Calculated properties

1. a-In–Ga–Zn–O with cation ratio In:Ga:Zn = 3:2:1, Ga atom (bonded to 4 O; 3.74 Å from the defect) at an O vacancy (charge +2; the missing O was bonded to 2 In and 1 Ga; nearest metals Ga at 2.1 Å, In at 2.4 Å, In at 2.4 Å, In at 3.5 Å and Ga at 3.7 Å): HSE06 on r²SCAN geometries (remark: such values missed their lab check; a learned potential made the glass) nuclear quadrupole coupling constant C_Q of ⁷¹Ga 4.8 MHz
2. a-InGaZnO4 terminated by OH at an areal density of 6.9 nm⁻², band of the rock of CH3 bonded to Sn (the lower in wavenumber of 2 such; 2 modes per cell) at the reacting site after the step O-SnMe3* + H2O → O-SnMe2(OH)* + CH4 (earlier: SnMe4 binds at O-H and loses Me as CH4), cell area 1.2 nm²: GGA-PBEsol (remark: not checked against measurements; one small patch, and a learned potential made the glass; another conformer than in r2SCAN+rVV10; the product may have lower forms) integrated IR absorption intensity per cell, polarised along the surface normal 0.8 km/mol
3. ZrO2 (polar orthorhombic Pca2₁) doped with In on 6.25% of the cation sublattice and charge-balanced by vacancies on 1.56% of O sites, on a (111) polar-phase template at 0% epitaxial strain, in its own energetically favored orientation, one Zr30In2O63 quasirandom configuration: r²SCAN+rVV10 cell volume per cation 34.07 Å^3, average in-plane stress (positive = tensile, negative = compressive) 0.1 GPa
4. V_Si near the HfSiO4/Si(001) interface, 0.4 Å into the Si from interface 1, the upper (001) face of Si against HfSiO4, at a site bonded to 2 O + 2 Si: HSE (remark: one site in one model; includes a wider rearrangement of the stack; not converged with the cell's size; this method missed its lab check) effective correlation energy U (negative for negative-U behavior), charge state -1 -0.69 eV